With HSE06, we obtain for Zr2HS3Br3 (space group P1) a computed band gap Eg of 3.0 eV. Calculations on trisodium phosphate (Na3PO4) (space group Pnma) with r²SCAN yield a high-frequency dielectric constant of 2.30, a lowest optical phonon frequency of 59 cm^-1, a highest zone-centre phonon wavenumber with the longitudinal-optical (LO) correction of 1112 cm^-1 and a polar coupling factor 1/ε(∞) − 1/ε(0) of 0.310.